With PBEsol, we obtain for the tetragonal Au8Al(101) surface in I4/mmm, no. 139 (10.8-Å-thick slab) an average distance from each atom to its closest neighbor of 2.724 Å, a height difference between the highest and lowest nuclei in the film of 9.400 Å and a shortest interatomic distance of 2.616 Å.
Calculations on the rhombohedral indium(III) telluride(0001) surface in R-3c, no. 167 (13.3-Å-thick slab) with r2SCAN yield an average distance from each atom to its closest neighbor of 2.940 Å, a height difference between the highest and lowest nuclei in the film of 10.35 Å and a shortest interatomic distance of 2.878 Å.
With r2SCAN, we obtain for the triclinic Ba2Se3(001) surface in P-1, no. 2 (19.5-Å-thick slab) an average distance from each atom to its closest neighbor of 2.930 Å, a height difference between the highest and lowest nuclei in the film of 17.41 Å and a shortest interatomic distance of 2.464 Å.
With HSE06, we obtain for the (010) surface of La3ScO6 in Amm2 (9.3 Å film) an average distance from each atom to its closest neighbor of 2.124 Å, a height difference between the highest and lowest nuclei in the film of 8.353 Å and a shortest interatomic distance of 1.868 Å.
With PBEsol, we obtain for a (10-10)-oriented film of Mg3RhCu2In3 (film thickness ~13 Å, plane indexed on the ordered lattice, Ga replacing the outermost In atoms) an average distance from each atom to its closest neighbor of 2.627 Å, a vertical distance between the top and bottom atoms of 10.91 Å and a nearest-neighbor distance between a substituted site and the rest of the film of 2.475 Å.
With HSE06, we obtain for the monoclinic CuInSTe(010) surface in Cc, no. 9 (8.2-Å-thick slab) an average distance from each atom to its closest neighbor of 2.408 Å, a height difference between the highest and lowest nuclei in the film of 6.701 Å and a shortest interatomic distance of 2.240 Å.
Calculations on the cubic MgLa2Al(110) surface in Fm-3m, no. 225 (5.4-Å-thick slab) with r2SCAN yield an average distance from each atom to its closest neighbor of 3.262 Å, a height difference between the highest and lowest nuclei in the film of 3.257 Å and a shortest interatomic distance of 3.233 Å.
Calculations on the monoclinic AgAuTe(001) surface in C2/m, no. 12 (22.2-Å-thick slab) with PBEsol yield an average distance from each atom to its closest neighbor of 2.676 Å, a height difference between the highest and lowest nuclei in the film of 20.65 Å and a shortest interatomic distance of 2.632 Å.
Calculations on the monoclinic Hf2Mo3Ge4(010) surface in P2_1/c, no. 14 (10.2-Å-thick slab) with r2SCAN yield an average distance from each atom to its closest neighbor of 2.573 Å, a height difference between the highest and lowest nuclei in the film of 8.801 Å and a shortest interatomic distance of 2.427 Å.
With PBEsol, we obtain for the monoclinic Cs2GeSeTe(010) surface in P2_1/m, no. 11 (8.8-Å-thick slab) an average distance from each atom to its closest neighbor of 2.872 Å, a height difference between the highest and lowest nuclei in the film of 7.605 Å and a shortest interatomic distance of 2.398 Å.
Calculations on a (010)-oriented film of VNi2Ge (film thickness ~8 Å, plane indexed on the ordered lattice, Pd replacing the outermost Ni atoms) with PBEsol yield an average distance from each atom to its closest neighbor of 2.393 Å, a vertical distance between the top and bottom atoms of 6.195 Å and a nearest-neighbor distance between a substituted site and the rest of the film of 2.494 Å.
With r2SCAN, we obtain for the rhombohedral CaPd3Au2(0001) surface in R-3m, no. 166 (21.0-Å-thick slab) an average distance from each atom to its closest neighbor of 2.818 Å, a height difference between the highest and lowest nuclei in the film of 19.75 Å and a shortest interatomic distance of 2.778 Å.
Calculations on the tetragonal HfCuGe2(100) surface in P4/nmm, no. 129 (7.5-Å-thick slab) with r2SCAN yield an average distance from each atom to its closest neighbor of 2.530 Å, a height difference between the highest and lowest nuclei in the film of 5.990 Å and a shortest interatomic distance of 2.334 Å.
With r2SCAN, we obtain for the 4H-silver(11-20) surface in P6_3/mmc, no. 194 (8.6-Å-thick slab) an average distance from each atom to its closest neighbor of 2.829 Å, a height difference between the highest and lowest nuclei in the film of 7.091 Å and a shortest interatomic distance of 2.811 Å.
Calculations on the monoclinic Au6In2Sn(100) surface in C2/m, no. 12 (4.3-Å-thick slab) with PBEsol yield an average distance from each atom to its closest neighbor of 2.782 Å, a height difference between the highest and lowest nuclei in the film of 3.811 Å and a shortest interatomic distance of 2.751 Å.
With r2SCAN, we obtain for the orthorhombic Zr3CP(100) surface in Cmcm, no. 63 (6.9-Å-thick slab) an average distance from each atom to its closest neighbor of 2.306 Å, a height difference between the highest and lowest nuclei in the film of 5.189 Å and a shortest interatomic distance of 2.192 Å.